Simulation summary

Calculations on a vacancy on the tellurium sublattice (V_{Te}) in monoclinic ordered CuAlTe0.5Se1.5 (#5) with r2SCAN with HSE06 band edges yield a no. of unpaired e⁻ (charge +2) of 0.00, a no. of unpaired e⁻ (charge 0) of 0.00, a no. of unpaired e⁻ (charge -1) of 1 and a no. of unpaired e⁻ (charge -2) of 0.00.
Calculations on interstitial hydrogen (H_{i}) in monoclinic AgMoO6P (#14) with r2SCAN with HSE06 band edges (remark: further charges may be stable) yield a no. of unpaired e⁻ (charge +1) of 0.00 and a no. of unpaired e⁻ (charge 0) of 1.
Calculations on a vacancy on the bismuth sublattice (V_{Bi}) in monoclinic Bi6O15P2Zn (#5) (Wyckoff position 4c at (0.07, 1.01, 0.92)) with r2SCAN with HSE06 band edges (remark: further charges may be stable) yield a no. of unpaired e⁻ (charge +2) of 1, a no. of unpaired e⁻ (charge +1) of 2 and a no. of unpaired e⁻ (charge -3) of 0.00.
With r2SCAN with HSE06 band edges, we obtain for a vacancy on the titanium sublattice (V_{Ti}) in orthorhombic O8Sn3Ti (#71) (remark: further charges may be stable) a no. of unpaired e⁻ (charge +2) of 0.00, a no. of unpaired e⁻ (charge +1) of 1, a no. of unpaired e⁻ (charge 0) of 0.00, a no. of unpaired e⁻ (charge -3) of 1 and a no. of unpaired e⁻ (charge -4) of 0.00.
With r2SCAN+rVV10 with HSE06 band edges, we obtain for aluminum replacing germanium (Al_{Ge}) in cristobalite-like GeSe2 (#122) (remark: further charges may be stable) a no. of unpaired e⁻ (charge 0) of 1 and a no. of unpaired e⁻ (charge -1) of 0.00.
With r2SCAN with HSE06 band edges, we obtain for V on Sc's site in ScNbO4 (Pnc2) a no. of unpaired e⁻ (charge +2) of 0.00, a no. of unpaired e⁻ (charge +1) of 1, a no. of unpaired e⁻ (charge 0) of 2 and a no. of unpaired e⁻ (charge -1) of 3.
With r2SCAN+rVV10 with HSE06 band edges, we obtain for lithium replacing cadmium (Li_{Cd}) in orthorhombic ordered CdTe0.75Se0.25 (#25) (1b (0, 0.5, 0.04)) (remark: further charges may be stable) a no. of unpaired e⁻ (charge 0) of 1 and a no. of unpaired e⁻ (charge -1) of 0.00.
With r2SCAN with HSE06 band edges, we obtain for barium on the strontium site (Ba_{Sr}) in monoclinic Ba2O6SrW (#12) (remark: further charges may be stable) a no. of unpaired e⁻ (charge +2) of 0.00, a no. of unpaired e⁻ (charge +1) of 1 and a no. of unpaired e⁻ (charge 0) of 0.00.
With r2SCAN with HSE06 band edges, we obtain for tantalum replacing titanium (Ta_{Ti}) in orthorhombic Ba3O7Ti2 (#42) (remark: further charges may be stable) a no. of unpaired e⁻ (charge +1) of 0.00 and a no. of unpaired e⁻ (charge 0) of 1.
With r2SCAN with HSE06 band edges, we obtain for Cd vacancy in CdGa4As4S (R3m) (remark: further charges may be stable) a no. of unpaired e⁻ (charge -1) of 1 and a no. of unpaired e⁻ (charge -2) of 0.00.
With r2SCAN with HSE06 band edges, we obtain for lithium replacing zinc (Li_{Zn}) in triclinic BiO6VZn2 (#2) (Wyckoff position 2i (0.28, 0.39, 0.67)) a no. of unpaired e⁻ (charge +1) of 0.00, a no. of unpaired e⁻ (charge 0) of 1 and a no. of unpaired e⁻ (charge -1) of 0.00.
With r2SCAN with HSE06 band edges, we obtain for Ge vacancy in zinc-blende GeSi (F-43m) a no. of unpaired e⁻ (charge 0) of 0.00, a no. of unpaired e⁻ (charge -1) of 1 and a no. of unpaired e⁻ (charge -2) of 0.00.
With r2SCAN+rVV10 with HSE06 band edges, we obtain for fluorine replacing sulfur (F_{S}) in monoclinic GePdS2Se (#12) (Wyckoff position 4i (0.13, 0, 0.96)) a no. of unpaired e⁻ (charge +1) of 0.00, a no. of unpaired e⁻ (charge 0) of 1 and a no. of unpaired e⁻ (charge -1) of 0.00.
With r2SCAN with HSE06 band edges, we obtain for silicon replacing aluminum (Si_{Al}) in chalcopyrite AgAlS2 a no. of unpaired e⁻ (charge +1) of 0.00, a no. of unpaired e⁻ (charge 0) of 1 and a no. of unpaired e⁻ (charge -1) of 0.00.
Calculations on bromine replacing tellurium (Br_{Te}) in orthorhombic Ba2Ge2Te5 (#33) (Wyck. 4a, frac. coords. 0.08 0.7 0.55) with r2SCAN+rVV10 with HSE06 band edges yield a no. of unpaired e⁻ (charge +1) of 0.00, a no. of unpaired e⁻ (charge 0) of 1 and a no. of unpaired e⁻ (charge -1) of 0.00.
With r2SCAN with HSE06 band edges, we obtain for a vacancy on the lithium sublattice (V_{Li}) in beta-Li3O4P (Wyck. 2a, frac. coords. 0 0.16 0) (remark: further charges may be stable) a no. of unpaired e⁻ (charge 0) of 1 and a no. of unpaired e⁻ (charge -1) of 0.00.
With r2SCAN with HSE06 band edges, we obtain for molybdenum replacing vanadium (Mo_{V}) in rhombohedral BaH2O10V2Zn3 (#166) (remark: By its imaginary polar vibration the perfect crystal would distort at 0 K, and these numbers are for the undistorted form) a no. of unpaired e⁻ (charge +1) of 0.00 and a no. of unpaired e⁻ (charge 0) of 1.
Calculations on tungsten replacing niobium (W_{Nb}) in triclinic Nb3O24Sc11 (#1) (Wyck. 1a, frac. coords. 0.51 0.32 0.65) with r2SCAN with HSE06 band edges (remark: further charges may be stable) yield a no. of unpaired e⁻ (charge +1) of 0.00 and a no. of unpaired e⁻ (charge 0) of 1.
Calculations on interstitial As in Ga8As7P (F-43m) with r2SCAN with HSE06 band edges yield a no. of unpaired e⁻ (charge +1) of 0.00, a no. of unpaired e⁻ (charge 0) of 1 and a no. of unpaired e⁻ (charge -1) of 0.00.
With r2SCAN with HSE06 band edges, we obtain for carbon replacing oxygen (C_{O}) in beta-O4SiSr2 (4e (0.35, 0.23, 0.82)) (remark: further charges may be stable) a no. of unpaired e⁻ (charge +4) of 0.00, a no. of unpaired e⁻ (charge +2) of 2, a no. of unpaired e⁻ (charge 0) of 2, a no. of unpaired e⁻ (charge -1) of 1 and a no. of unpaired e⁻ (charge -2) of 0.00.
Calculations on lanthanum replacing barium (La_{Ba}) in monoclinic BaF2O5TeW (#14) with r2SCAN with HSE06 band edges (remark: further charges may be stable) yield a no. of unpaired e⁻ (charge +1) of 0.00 and a no. of unpaired e⁻ (charge 0) of 1.
With r2SCAN with HSE06 band edges, we obtain for silicon on the zinc site (Si_{Zn}) in monoclinic ordered ZnSiAs0.5P1.5 (#5) a no. of unpaired e⁻ (charge +2) of 0.00, a no. of unpaired e⁻ (charge +1) of 1 and a no. of unpaired e⁻ (charge 0) of 0.00.
With r2SCAN+rVV10 with HSE06 band edges, we obtain for Mn on Mo's site in 2H-MoSeS (P63mc) a no. of unpaired e⁻ (charge +1) of 0.00, a no. of unpaired e⁻ (charge 0) of 1, a no. of unpaired e⁻ (charge -1) of 2 and a no. of unpaired e⁻ (charge -2) of 3.
With r2SCAN with HSE06 band edges, we obtain for antimony replacing germanium (Sb_{Ge}) in α-Ga4GeO8 (remark: further charges may be stable) a no. of unpaired e⁻ (charge +1) of 0.00 and a no. of unpaired e⁻ (charge 0) of 1.